With PBEsol, we obtain for the PtS2(001) surface in Pnnm, #58 (5.5 Å thick layer) a surface energy of 0.49 J/m2.
Calculations on the (10-10) surface of HgTe in P3221 (15.1 Å film) with HSE06@PBE yield a calculated band gap of 1.38 eV. When bulk HgTe (phase not stated) is measured, the band gap is 0.0 eV (zero-gap material).
Calculations on the (001) surface of Ta2NbSi6 in C222 (19.8 Å film) with PBE yield a surface energy of 2.39 J/m2.
Calculations on the (010) surface of TiMo in Cmmm (4.7 Å film) with PBEsol (remark: doubtful: it includes the strain energy of another functional's geometry) yield a surface energy of 2.47 J/m2.
With r²SCAN+rVV10, we obtain for a (100) film of SnSiO4 (about 9 Å thick (on the ordered crystal's own axes), with Se for the outermost O) an electron affinity of 4.77 eV.
Calculations on LiSc3 in Pm-3m, #221 with PBE yield a calculated band gap of 0.00 eV.
With PBEsol, we obtain for the (101) surface of ZnGa2S4 in I-42m (9.3 Å film) a calculated smallest direct gap of 1.966 eV.
Calculations on the Li2FCl(11-20) surface in P3m1, #156 (14.2 Å thick layer) with SevenNet-0 (machine-learned potential) yield a surface energy of 0.01 J/m2.
Calculations on BaCa3F4Cl4 in I4mm, #107 with PBE (remark: doubtful) yield a hole mass (harmonic mean over directions) of 1.507 m_e.
With PBE, we obtain for the Zn3Ge(100) surface in I4/mmm, #139 (4.0 Å thick layer) a surface energy of 0.69 J/m2.
Calculations on GaAlPSb in R3m with PET-MAD-S 1.6 (machine-learned potential) yield a bulk modulus of 62 GPa.
With optB86b-vdW, we obtain for a sheet of BiVC2 in P63mc (1 layer) (remark: doubtful) an ionization energy of 6.04 eV.
With PBEsol, we obtain for the (11-20) surface of Pb2SSe in R-3m (4.2 Å film) a mean distance to the nearest neighbour of 2.727 Å, a distance between the film's outermost nuclei of 1.983 Å and a shortest distance between two atoms of 2.696 Å.
Calculations on Sn2GeSi in R3m, #160 with GFN1-xTB (tight binding) yield an elastic constant C44 of 20.14 GPa, a Poisson's ratio (Hill average) of 0.346 and a Vickers hardness (empirical estimate) of 3.477 GPa.
Calculations on Br_{Se} (site 3 of 3) in TiSSe in P3m1, #156 (1 in every 12 substituted) with optB88-vdW yield a density of states within about 0.4 eV of the Fermi level of 0.304 states/eV per atom.
Calculations on a (001)-oriented slab of Pt (thickness ≈ 10 Å, Rh substituted for the outermost Pt) with LDA yield a calculated band gap of 0.00 eV.